Formula	Functional	log10 of the specific contact resistance in Ω cm²
B at film void site 2 (neighbors Ti ×1, Si ×2) in a-Ti0.50Si0.50/Si contact stack sample #4	a tunnelling model on HSE06 + spin-orbit coupling	-8.47
As in a void of the film (site 1, with 3 Ti and 3 Si as neighbours) at a contact of amorphous Ti0.62Si0.38 on Si, sample 2	a tunnelling model on HSE06 + spin-orbit coupling	-8.81
Ga substituting for Ge in plane 3 (site 3, 2 Ge and 2 Si neighbors) at the a-Ti0.50(Si,Ge)0.50/Si0.5Ge0.5 interface, sample 10	a tunnelling model on HSE06 + spin-orbit coupling	-9.03